First-principles data

We ran MACE-MPA-0 (machine-learned potential) on Ti₃Ir₃GeSi₂ (P6̄2m, No. 189) and found that its lowest q = 0 optical phonon frequency ν_opt (minus sign if imaginary) is 77.34 cm^-1.